Computed values

Compound	Symmetry	Case	Method	Remark	Result
BaPtZn3(100) surface	I4mm	4.4 Å film	HSEsol+SOC	doubtful: the cells may differ in a second way, such as a distortion that only some of them made, so their differences needn't come from the stated change	DOS near EF (about ±0.2 eV) 0.452 states/eV per atom
Co4PdNi	Amm2	-	hybrid DFT (HSE06)	-	DOS near EF (about ±0.2 eV) 0.357 states/eV per atom; spin polarization around the Fermi energy -41.14 %; largest atomic spin magnetic moment 2.199 Bohr magnetons
BaZnGa(11-20) surface	P63/mmc	10.9 Å film	r²SCAN+SOC	-	DOS near EF (about ±0.2 eV) 0.870 states/eV per atom
Pd7Ag2	-	film, in (10-11) orientation,, about 11 Å thick ({311} on the underlying cubic axes), with Au for the outermost Ag	DFT (r2SCAN)	-	DOS near EF (about ±0.2 eV) 1.448 states/eV per atom
LuIrAl	P-62m	-	hybrid DFT (HSE06)	-	DOS near EF (about ±0.2 eV) 0.457 states/eV per atom
Ca2Mg2Cu	-	film, in (11-20) orientation,, about 8 Å thick (on the ordered crystal's own axes), with Ba for the outermost Ca	MS-PBEl	doubtful	DOS near EF (about ±0.2 eV) 0.790 states/eV per atom
YAl	-	film, in (001) orientation,, about 11 Å thick, with Si for the outermost Al	hybrid DFT (HSE06)	-	DOS near EF (about ±0.2 eV) 0.634 states/eV per atom
ScHf4Rh5(101) surface	P4/mmm	9.5 Å film	hybrid DFT (HSE06)	-	DOS near EF (about ±0.2 eV) 0.488 states/eV per atom
SrGa6(101) surface	P4/nbm	11.9 Å film	HISS	-	DOS near EF (about ±0.2 eV) 0.263 states/eV per atom
YScRhPt(110) surface	P4mm	7.0 Å film	r²SCAN+SOC	doubtful	DOS near EF (about ±0.2 eV) 0.641 states/eV per atom
In5Al(010) surface	Cmmm	13.2 Å film	BEEF-vdW	doubtful	DOS near EF (about ±0.2 eV) 0.425 states/eV per atom
Ta2Pd(100) surface	P4/nmm	8.2 Å film	hybrid DFT (HSE06)	-	DOS near EF (about ±0.2 eV) 0.619 states/eV per atom
Hf2ZrNi(110) surface	P4/mmm	6.7 Å film	DFT (LDA)	-	DOS near EF (about ±0.2 eV) 1.335 states/eV per atom
TaMo(110) surface	I4/mmm	4.8 Å film	r²SCAN+SOC	-	DOS near EF (about ±0.2 eV) 0.994 states/eV per atom
delta-Cr(111) surface	-	4.2 Å film	DFT (r2SCAN)	doubtful	DOS near EF (about ±0.2 eV) 0.689 states/eV per atom; spin polarization around the Fermi energy -1.19 %; largest atomic spin magnetic moment 3.607 Bohr magnetons
SrInAlGe2	P3m1	(11-20) surface, 6.5 Å film	PBEsol+D3	-	DOS near EF (about ±0.2 eV) 0.294 states/eV per atom
CuAl4(10-11) surface	R-3m	7.3 Å film	DFT (PBEsol)	doubtful	DOS near EF (about ±0.2 eV) 0.339 states/eV per atom
Pd2AuCu2	C2/m	-	WC	-	DOS near EF (about ±0.2 eV) 0.339 states/eV per atom
Co4Pt5Zn(110) surface	P4/mmm	5.7 Å film	DFT (r2SCAN)	-	DOS near EF (about ±0.2 eV) 0.716 states/eV per atom; largest atomic spin magnetic moment 2.273 Bohr magnetons
Sc3FeC4(010) surface	Immm	10.8 Å film	DFT (r2SCAN)	doubtful	DOS near EF (about ±0.2 eV) 0.462 states/eV per atom; spin polarization around the Fermi energy -7.53 %
BaCu2Si(11-20) surface	P63/mmc	10.3 Å film	DFT (PBEsol)	doubtful	DOS near EF (about ±0.2 eV) 0.375 states/eV per atom
Sr2P(001) surface	Fd-3m	12.5 Å film	MS-B86bl	-	DOS near EF (about ±0.2 eV) 0.441 states/eV per atom
SrAu4ZnIn(100) surface	I-4m2	10.6 Å film	DFT (LDA)	doubtful	DOS near EF (about ±0.2 eV) 0.281 states/eV per atom
La5Se4S	I4/mmm	(100) surface, 8.5 Å film	DFT (PBEsol)	doubtful	DOS near EF (about ±0.2 eV) 0.738 states/eV per atom
HfNiP	Pnma	(010) surface, 3.7 Å film	DFT (PBEsol)	-	DOS near EF (about ±0.2 eV) 0.751 states/eV per atom
Hf5TaRu6(001) surface	Immm	13.6 Å film	DFT (PBEsol)	doubtful	DOS near EF (about ±0.2 eV) 0.539 states/eV per atom
Ca2Au2Al	-	film, in (100) orientation,, about 15 Å thick (on the ordered crystal's own axes), with Hg for the outermost Au	DFT (r2SCAN)	-	DOS near EF (about ±0.2 eV) 0.570 states/eV per atom
NbMo2Al8	C2/m	(100) surface, 4.5 Å film	r²SCAN+D3(BJ)-ATM+SOC	-	DOS near EF (about ±0.2 eV) 0.423 states/eV per atom
V4Fe5Ga	P4/mmm	-	DFT (r2SCAN)	doubtful	DOS near EF (about ±0.2 eV) 0.949 states/eV per atom; spin polarization around the Fermi energy -8.56 %; largest atomic spin magnetic moment 2.480 Bohr magnetons
Ca2Pt2Cd	Immm	(010) surface, 11.6 Å film	BEEF-vdW	-	DOS near EF (about ±0.2 eV) 0.407 states/eV per atom
SrMg2Rh2(100) surface	P4/mbm	3.9 Å film	optB88-vdW	-	DOS near EF (about ±0.2 eV) 0.369 states/eV per atom
Mg2ZrTi	-	(110) film, about 8 Å thick, with Ag for the outermost Mg	DFT (LDA)	-	DOS near EF (about ±0.2 eV) 1.200 states/eV per atom; largest atomic spin magnetic moment 0.000 Bohr magnetons